{"formula": "Sc3Pb", "sg": "P63/mmc, No. 194", "xc": "PBEsol+SOC", "calculated band gap [eV]": 0.00}
{"formula": "TaRuZnNi", "sg": "Pmmm, No. 47", "xc": "HSE06", "calculated band gap [eV]": 0.00}
{"formula": "Cs3NaMo2O8", "sg": "P-3m1, No. 164", "xc": "PBEsol", "volume [Å³/atom]": 20.0}
{"formula": "LiIrSe2", "sg": "R-3m, No. 166", "case": "(11-20) in-plane biaxial strain of +3%, no out-of-plane cell relaxation", "xc": "PBEsol", "remark": "doubtful", "mean electronic relative permittivity": 13.90, "long-wavelength refractive index (mean over directions)": 3.728}
{"formula": "TaMo2", "sg": "Cmcm, No. 63", "xc": "PBEsol", "lowest optical phonon at the zone centre (negative if imaginary) [cm⁻¹]": 119.1}
{"formula": "Co3IrSb4TeSe3", "sg": "R3, No. 146", "xc": "vdW-DF", "remark": "doubtful: it includes the strain energy of another functional's geometry", "formation energy [eV/atom]": -0.03}
{"formula": "A15 Mo3Sn", "case": "(001) in-plane biaxial strain of -3%, no out-of-plane cell relaxation", "xc": "r2SCAN", "density of states within about 0.2 eV of the Fermi level [states/eV per atom]": 0.537, "energy relative to the unstrained cell [meV/atom]": 56.68, "mean in-plane stress, positive in tension [GPa]": -19.84}
{"formula": "K2NaSbS2Se2", "sg": "Fmm2, No. 42", "xc": "r2SCAN", "formation energy [eV/atom]": -1.02}
{"formula": "Rh2PdAuNi4Ge4", "sg": "I4mm, No. 107", "xc": "HSE06", "volume [Å³/atom]": 13.3}
{"formula": "MgZn4Se5", "sg": "I-4m2", "case": "on the lattice of MgZn4S5", "xc": "r2SCAN", "calculated band gap [eV]": 2.73}
{"formula": "CsCl-type CoAl", "case": "(111) in-plane biaxial strain of +3%, no out-of-plane cell relaxation", "xc": "LDA", "lowest optical phonon at the zone centre (negative if imaginary) [cm⁻¹]": 299.8}
{"formula": "HfNbTa2Ge2", "sg": "Cmcm", "xc": "MACE-MPA-0 (machine-learned potential)", "bulk modulus [GPa]": 177}
{"formula": "In3NAs2", "sg": "I-4m2, No. 119", "xc": "r2SCAN", "formation energy [eV/atom]": -0.12}
{"formula": "InGa2AlAs4", "sg": "Pmm2, No. 25", "case": "ε_biax = -0.8% in the (001) plane", "xc": "PBEsol", "lowest optical phonon at the zone centre (negative if imaginary) [cm⁻¹]": 51.06}
{"formula": "chalcopyrite-type CuPN2", "case": "+0.75% [110] uniaxial strain", "xc": "r2SCAN", "lowest optical phonon at the zone centre (negative if imaginary) [cm⁻¹]": 118.5, "mean lattice thermal conductivity at 300 K [W/(m K)]": 15.18, "lattice thermal conductivity across the c axis at 300 K [W/(m K)]": 14.39, "lattice thermal conductivity along the c axis at 300 K [W/(m K)]": 16.74, "mean lattice thermal conductivity at 300 K with a single isotope of each element [W/(m K)]": 15.23}
{"formula": "BaSrNb2O6", "sg": "Fm-3m, No. 225", "case": "at 7.5 gigapascals", "xc": "HSE06", "volume [Å³/atom]": 12.8}
{"formula": "La2ZnSn", "sg": "Pmm2, No. 25", "xc": "r2SCAN", "remark": "doubtful: two programs disagree under PBEsol", "volume [Å³/atom]": 28.9}
{"formula": "Pt6AuBi", "sg": "Fm-3m", "xc": "HSE06", "bulk modulus [GPa]": 213}
{"formula": "La2Al2Te", "sg": "R-3m", "xc": "rSCAN", "volume [Å³/atom]": 29.0}
{"formula": "Cd2Al2SiGeN6", "sg": "P1, No. 1", "xc": "SevenNet-l3i5 (machine-learned potential)", "volume [Å³/atom]": 12.1}
{"formula": "CuPbAsO4", "sg": "P-1, No. 2", "case": "ε_biax = -0.75% in the (001) plane", "xc": "r2SCAN+SOC", "calculated band gap [eV]": 2.06}
{"formula": "CsRb2As", "sg": "Fm-3m", "xc": "SG4", "volume [Å³/atom]": 38.3}
{"formula": "MgHg2Zn3S6", "sg": "P3m1, No. 156", "case": "at 2 gigapascals", "xc": "r2SCAN", "remark": "without LO-TO splitting", "highest zone-center phonon frequency [cm-1]": 403}
{"formula": "Pt3Mg2Cu", "sg": "P-3m1, No. 164", "xc": "r2SCAN", "lowest optical phonon at the zone centre (negative if imaginary) [cm⁻¹]": 46.08}